Within PBEsol ΔSCF on r2SCAN+rVV10 geometries, a surface Zn atom (bonded to 3 O, and to S of the adsorbate; 3.3 Å below the adsorbate-free surface's top heavy atom) beside reacted H2S (split into SH (on Zn) and H (on O)) on amorphous InGaZnO4 with 6.9 OH per nm² (coverage 0.86 per nm²) (remark: its lab check passed, but had no case like this; one small patch, and a learned potential made the glass; the surface is metastable, as it has a lower form; other products may be lower) is found to have a core-level Zn 2p3/2 binding-energy shift (relative to the substrate's own line) of 0.09 eV.

Within r2SCAN ΔSCF on r2SCAN+rVV10 geometries, a surface Zn atom (bonded to 3 O and F; 2.6 Å below the surface's top heavy atom; one of 4 alike) of fluorinated wurtzite ZnO(10-10), with 11.9 F per nm² (remark: its lab check passed, but had no case like this; the surface is metastable, as it has a lower form) is found to have a core-level Zn 2p3/2 binding-energy shift (relative to the substrate's own line) of 0.04 eV, an initial-state part of the Zn 2p3/2 shift (relative to the substrate's own line) of -0.24 eV and a final-state (screening) part of the Zn 2p3/2 shift (relative to the substrate's own line) of 0.28 eV.